DFT results

* ZrSnSe4 in P-3m1, trigonal: r2SCAN+rVV10 computed lowest direct band-gap energy E_dir 1.085 eV
* CuGaSeTe in P4/mmm, tetragonal: PBE+D4 formation energy per atom -0.16 eV per atom